Calculated properties

Compound; Space group; Case; Functional; Mean radial shift ⟨Δr⟩ of the defect's first neighbours (negative if inward) [Å]; Maximum atomic displacement in the host lattice [Å]
Ru3NbSi2; P4/mmm, No. 123; Ru_{Si} (q = 0), cell size N_atoms = 24; r2SCAN; 0.055; 0.107
ZnRh2Ge; Fm-3m, No. 225; V_{Ge} (q = 0), cell size N_atoms = 32; r2SCAN; 0.078; 0.121
Nb2Cr3Al; R-3m; neutral Nb-on-Cr antisite, 24-atom cell; r2SCAN; 0.073; 0.083
SnNiZr10Sb4; C2, No. 5; V_{Zr} (q = 0) (15-fold site), cell size N_atoms = 32; r2SCAN; -0.002; 0.250